When SiMe3(NEt2) adsorbed on amorphous SiO2 with 4.1 OH per nm² (coverage 0.69 per nm², reacted: SiC7H20N (with H from the surface, unbound)) is calculated with ωB97M-V//r2SCAN+rVV10 (remark: the same calculation in r2SCAN+rVV10 missed its lab check; one small patch, and a learned potential made the glass; the surface is metastable, as it has a lower form; other products may be lower), the E_ads for reactive adsorption from the gas phase (negative if exothermic) is -1.03 eV. When an O atom (bonded to 3 Ru of the surface) of the adsorbed product of the step OMe* → O* + CH3* (earlier: OMe is adsorbed alone) on bare Ru(0001) (coverage 0.99 per nm²) is calculated with RPBE ΔSCF on r2SCAN+rVV10 geometries (remark: not checked against measurements; the product may have lower forms), the core-level O 1s binding-energy shift (relative to O bonded to H and C in gaseous MeOH, after adding the adsorbate-free surface's work function) is -3.77 eV. We ran ωB97M-V//r2SCAN+rVV10 on the reaction In(CH3)3(g) → In(CH3)2* + CH3* (dissociative adsorption; In(CH3)2 goes to the N rest atom and CH3 to the Ga adatom) at an adatom and the nearest rest atom (bare Ga and bare N) on clean (2×2)-reconstructed GaN(000-1) with gallium adatoms (A = 1.05 nm² per surface cell) (remark: not checked against measurements) and found that its adsorption energy prior to reaction, negative for binding is -2.75 eV and its product energy referenced to the separated reactants is -3.99 eV. We ran r2SCAN-D4//ωB97X-D3(BJ) on the gas-phase ion-pair dissociation e⁻ + TiF4(C2H4) → TiF3(C2H4)⁺ + F⁻ + e⁻ (remark: not checked against measurements) and found that its 0 K thermochemical threshold energy is 9.81 eV. When an O atom (bonded to 2 In, 1 Ga and 1 Zn; 3.95 Å from the defect) at interstitial H (charge -1; as a hydroxyl; nearest metals In at 2.6 Å, In at 2.6 Å, In at 2.7 Å, Ga at 2.8 Å and In at 2.8 Å) in amorphous phase of In-Ga-Zn-O with 2:2:1 cation stoichiometry is calculated with HSE06 on r2SCAN geometries (remark: such values missed their lab check; a learned potential made the glass; it may ionize in a larger cell; metals trap two of the electrons, and in HSE06 such forms are almost never as stable as charge +1), the C_Q (e²qQ/h) of ¹⁷O is -1.54 MHz. We ran B2GP-PLYP-D3(BJ)//ωB97X-D3(BJ) on the gas-phase ion-pair formation e⁻ + InHMe2 → InHMe⁺ + CH3⁻ + e⁻ (remark: not checked against measurements) and found that its 0 K thermochemical threshold energy is 8.90 eV. When the reaction O-[C4H12NSi]* + Ru(EtCp)2 → O-Ru(EtCp)* + [C4H12NSi]EtCp (Ru(EtCp)2 = bis(ethylcyclopentadienyl)ruthenium) at a full inhibitor layer of bis(dimethylamino)dimethylsilane (bound by SiMe2(NMe2)2 + H* → SiC4H12N* + C2H7N; 1.8 per nm²) on amorphous Al2O3 surface with an OH density of 7.2 nm⁻² (cell footprint 1.11 nm², gas pressure set to 10 Pa) is calculated with transition-state theory on optB88-vdW//r2SCAN+rVV10 (remark: not checked against measurements; from a constrained structure, not a true saddle; one patch of a glass that a learned potential made; the slab has a lower form; with estimated vibrations), the log10 of the forward rate constant from the adsorbed state (s⁻¹) at 250 °C is -45.2. We ran rev-vdW-DF2//r2SCAN+rVV10 on the reaction F* + H* → HF (ligand's removal by adsorbed hydrogen; following HF → F* + H*) on pristine Mo(110) surface (A = 1.12 nm² per surface cell) (remark: not checked against measurements) and found that its activation barrier is 1.79 eV, its barrier for the back reaction of the adsorbed products is 0.10 eV and its overall activation energy, largest rise from any state to a later one, with desorption included is 2.00 eV. We ran one-shot HSE06 on r2SCAN+rVV10 orbitals and geometries on a free-standing (-101) film of 8 cation layers cut from monoclinic (P21/c) HfO2 (at +3% biaxial strain, bare) (remark: not checked against measurements; the k-mesh can miss a band edge) and found that its electron affinity (EA) based on the bulk conduction band edge, averaged over the top and bottom surfaces is 1.49 eV. When the gas-phase dissociative electron attachment e⁻ + AcOH → HOCO⁻ + CH3 (parent molecule: acetic acid) is calculated with ωB97M-V//ωB97X-D3(BJ) (remark: not checked against measurements), the 0 K thermochemical threshold energy is 2.58 eV. We ran r2SCAN molecular dynamics on a PKA on the Si sublattice of silicon (Fd-3m) (144-atom simulation box at 0 K, one trajectory at recoil energy 20.6 eV, 4 bonded Si neighbours, knock-on along [-0.17 -0.23 1] at 39° to the direction towards one of them, Si atom 1.8 Å forward along the recoil axis and 1.5 Å off it) and found that its recoil atom kinetic energy after 3.81 fs is 19.14 eV, its recoil atom kinetic energy after 4.79 fs is 18.31 eV, its recoil atom kinetic energy after 7.89 fs is 15.05 eV, its recoil atom kinetic energy after 11.34 fs is 12.15 eV, its recoil atom kinetic energy after 16.41 fs is 10.83 eV and its recoil atom kinetic energy after 24.32 fs is 10.23 eV. When the CsCl-type RuAl Σ3 (112)[1-10] symmetric tilt boundary with interstitial F (boundary loaded with 4.59 solute atoms per nm²) is calculated with r²SCAN, the shortest fluorine-aluminum distance is 1.78 Å, the shortest fluorine-ruthenium distance is 2.22 Å, the Bader charge q_B of the F impurity is -1.01 e and the change in grain boundary normal expansion with respect to the clean boundary is 0.34 Å. When an In atom (bonded to 5 O; 3.73 Å from the defect) at interstitial H (charge -1; as H on metal; nearest metals Zn at 1.7 Å, Zn at 1.7 Å, Ga at 2.8 Å, Zn at 3.0 Å and In at 3.1 Å) in amorphous phase of In-Ga-Zn-O with 5:1:6 cation stoichiometry is calculated with r²SCAN (remark: not checked against measurements; a learned potential made the glass; usually not the lowest form at this charge; without the cell's charged background, about 0.2 eV higher per unit of positive charge; with the core hole its sign may differ), the initial-state indium 1s core-electron binding energy minus its mean value in the film without defects is 0.16 eV and the initial-state In 1s core-level binding energy shift relative to the same atom in the defect-free structure is 0.12 eV. When bis(acetylacetonato)dicarbonylruthenium adsorbed on bare W(110) (1.48 nm² cell) is calculated with RPBE//r2SCAN+rVV10 (remark: not checked against measurements; crowded by its periodic images; the adsorbed molecule has a nearly broken bond), the E_ads of the molecule (negative = bound) is -1.39 eV. When NH2NH* dissociation to NH2N* + H* at the (111) surface of iridium is calculated with RPBE//rev-vdW-DF2 (remark: not checked against measurements), the Δ_rE for separately adsorbed species is 0.08 eV. We ran harmonic transition-state theory on optB88-vdW//rev-vdW-DF2 on CHCCHCCF2_ads → CCCHCCF2_ads + H_ads on aluminum-terminated theta-phase CuAl2(001) (remark: the same calculation in rev-vdW-DF2 missed its lab check on barriers) and found that its decadic logarithm of the forward rate coefficient in s⁻¹ at 200 °C is -0.4, its decadic logarithm of the forward rate coefficient in s⁻¹ at 300 °C is 1.9, its decadic logarithm of the forward rate coefficient in s⁻¹ at 400 °C is 3.6, its log10 k_b (s⁻¹ per site, unit coverages) at 300 °C is 5.2 and its common logarithm of the reaction probability per molecule striking the surface from the gas at 300 °C is 0.0. When a Cl atom (bonded to Zn, and to Zn of the surface) of intact adsorbed ZnCl2 on bare non-crystalline InGaZnO4 (areal coverage of 0.86 per square nanometer) is calculated with HSE06 ΔSCF on r2SCAN+rVV10 geometries (remark: not checked against measurements; one small patch, and a learned potential made the glass), the Cl 2p3/2 binding energy minus that of Cl bonded to Zn in gaseous ZnCl2 is -0.89 eV. When the gas-phase reaction Sc(Me-amd)Cp2 → Sc(CH3)Cp2 + CH3NCNCH3 (Me-amd: N,N'-dimethylacetamidinate) is calculated with optB88-vdW//PBE0-D3(BJ) (remark: the same calculation in ωB97M-V missed its lab check on main-group barriers; the saddle lies below the separated products; a bond opens before this saddle, over an unknown barrier), the enthalpy barrier at 298 K for one step is 216.5 kJ/mol. When the CH2N(C)CH2* → CH2NC* + CH2* reaction on nickel-terminated δ-Ni2Si(100) (axes b < a < c) is calculated with harmonic transition-state theory on r2SCAN+rVV10//rev-vdW-DF2 (remark: the same calculation in rev-vdW-DF2 missed its lab check on barriers), the decadic logarithm of the forward rate coefficient in s⁻¹ at 200 °C is 1.4, the decadic logarithm of the forward rate coefficient in s⁻¹ at 300 °C is 3.6, the decadic logarithm of the forward rate coefficient in s⁻¹ at 400 °C is 5.2 and the log10 k_b (s⁻¹ per site, unit coverages) at 300 °C is -1.4. When the (011) surface of Rh2Si (Pnma) (outer planes as cut: Rh2/Si2/Si2/Rh2 at depths of 0.0/0.1/1.1/1.3 Å, axes: 5.5 × 3.9 × 7.4 Å) is calculated with RPBE//rev-vdW-DF2 (remark: not checked against measurements), the γ_surf (at mid-range chemical potentials) is 1.78 J/m^2. We ran ωB97M-V//ωB97X-D3(BJ) on the unimolecular decomposition of SiH2(C2H4)(g) to SiH(C2H4)(g) and H(g) (remark: not checked against measurements) and found that its bond dissociation energy (BDE) at 0 K is 3.93 eV. We ran r²SCAN on the Ni adatom on Al-terminated D513 Ni2Al3(10-10) (unreconstructed surface, lowest-energy termination) (remark: not checked against measurements; a lower form of the defect may exist; uses lower magnetic states in which it wasn't relaxed) and found that its effective formation energy E_f,eff at T = 300 °C, referenced to the stoichiometric bulk is 1.10 eV. We ran HSE06+rVV10 on r2SCAN+rVV10 geometries on one Y atom on free-standing monolayer h-BN with a divacancy (where it lands, in a periodic sheet of 70 atoms) and found that its E_HOMO − E_vac (atom side) is -3.32 eV and its E_LUMO − E_vac (atom side) is -2.39 eV. We ran scalar-relativistic CCSD(T) on a neutral Sn atom interacting with a neutral Ir atom in vacuum (lowest electronic state found, relative to the separated-atom limit) (remark: not checked against measurements) and found that its interatomic potential at 0.9 Å is 481.5 eV and its interatomic potential at 1 Å is 305.2 eV. When the gas-phase dissociation SiH2(nBu)⁺ → SiH2⁺ + nBu is calculated with ωB97M-V//ωB97X-D3(BJ) (remark: not checked against measurements), the fragmentation energy at 0 K is 5.03 eV. When KSn2 (P63/mmc) (r2SCAN-relaxed structure) is calculated with LAK, the product of bulk resistivity and electron mean free path for current along a, with constant mean free path is 16.3 ×10⁻¹⁶ Ω m², the resistivity–mean free path product for transport along c, constant-λ approximation is 18.2 ×10⁻¹⁶ Ω m² and the constant-mean-free-path ρλ (harmonic mean over the three principal axes) is 16.9 ×10⁻¹⁶ Ω m². We ran r²SCAN on N_O with added H near the a-Al2O3/a-InGaZnO4 interface (a-InGaZnO4 side of interface 1, d = 2.5 Å) (remark: one site in one model; includes a wider rearrangement of the stack; its depth differs with its charge; the passivant doesn't stay bonded at the defect; not checked against measurements) and found that its binding energy with respect to atomic H (positive = exothermic binding), q = +3 → +3 is 3.47 eV and its binding energy E_b referenced to an isolated H atom, positive for a bound state, for the Fermi level at the valence band maximum of amorphous InGaZnO4 is 4.61 eV. When MoF6 adsorbed on clean TiN(100) (cell footprint 1.16 nm², gas pressure set to 10 Pa) is calculated with transition-state theory on r2SCAN+rVV10 (remark: not checked against measurements; a structure isn't fully relaxed), the log10 of the equilibrium site occupancy (fraction of sites) by the intact molecule at 250 °C, neglecting reactions is 0.0. We ran r2SCAN with HSE06 band edges on Cu_{Si} in sinoite (disilicon dinitride oxide) (chemical potentials referenced to the elemental phases) (remark: not checked against measurements) and found that its ΔH_f (E_F = E_VBM + E_g/2) is 6.79 eV and its most stable charge state with the Fermi level at midgap is -2 e. We ran HSE06 (partly with r2SCAN force constants) + T-matrix and Boltzmann transport on Al_{Ga} in β-gallium oxide (C2/m) (tetrahedral Ga site, neutral, 1e20 defects/cm³, axes b < c < a) (remark: the same calculation in r2SCAN missed its lab check) and found that its lattice thermal conductivity along the a axis at 300 K is 12.0 W/m·K, its κ_L along b at 300 K is 19.0 W/m·K and its lattice contribution to the thermal conductivity normal to both the a and b axes at 300 K is 16.0 W/m·K. We ran PBEsol on rescaled r2SCAN geometries (VASP) on Al on Si's site at the single Shockley stacking fault (3,1) on (0001) in SiC (P63mc) (4H polytype, Zhdanov numbers counted towards the Si face, charge -1) (remark: not checked against measurements; uncertain by about 0.005 eV from the potential step across the fault) and found that its segregation energy (on the site nearest the fault plane, negative if bound, from the bulk's hexagonal site, from the side of the polar fault on which the guest's energy is lower) is 0.014 eV and its segregation energy (on the lowest site near the fault, negative if bound, from the bulk's hexagonal site, from the side of the polar fault on which the guest's energy is lower) is -0.062 eV. We ran ωB97X-D3(BJ) on gaseous Ru(NH2)3⁻ (singlet, anion of: triamidoruthenium) and found that its distance from the ruthenium centre to a ligand nitrogen atom is 1.884 Å and its bond angle ∠(N–Ru–N) is 120 °.